First-principles data

r2SCAN run on BaSc2O4 (space group C2/c) finished: net magnetization = 0.00 μB/atom
r2SCAN run on NaMn2HO2 (space group Cc) finished: net magnetization = 0.00 μB/atom
r2SCAN+rVV10 run on TiCuSiAs (space group P4/nmm) finished: net magnetization = 0.00 μB/atom
r2SCAN+rVV10 run on In(TeO3)Br (space group P21/c) finished: net magnetization = 0.00 μB/atom
HSE06+D3 run on ThNBr (space group P4/nmm) finished: net magnetization = 0.00 μB/atom
r2SCAN run on Ra2ThSbO6 (space group R-3) finished: net magnetization = 0.00 μB/atom
r2SCAN+rVV10 run on KH2F3 (space group P3121) finished: net magnetization = 0.00 μB/atom
r2SCAN run on Fe3Si (space group P63/mmc) finished: net magnetization = 1.79 μB/atom; vs experimental value: Fe3Si (D0_3, Fm-3m): saturation moment per atom = 1.15 μB (polycrystal, 300 K, MPMS magnetometry)
r2SCAN run on CsPd3Tl3Pb2 (space group P-3m1) finished: net magnetization = 0.00 μB/atom
HSE06 run on Lu2PtHgSn2 (space group R3m) finished: net magnetization = 0.00 μB/atom
r2SCAN+rVV10 run on MgPdF6 (space group R-3) finished: net magnetization = 0.00 μB/atom
r2SCAN+rVV10 run on Sr2CoSnO6 (space group R-3) finished: net magnetization = 0.00 μB/atom
r2SCAN run on ThZnSbN (space group P4/nmm) finished: net magnetization = 0.00 μB/atom
r2SCAN run on ScBC (space group Pmmm) finished: net magnetization = 0.00 μB/atom
PBE run on KI (space group Cmcm) finished: net magnetization = 0.00 μB/atom
r2SCAN run on GdCu2Sn2 (space group P4/nmm) finished: net magnetization = 0.00 μB/atom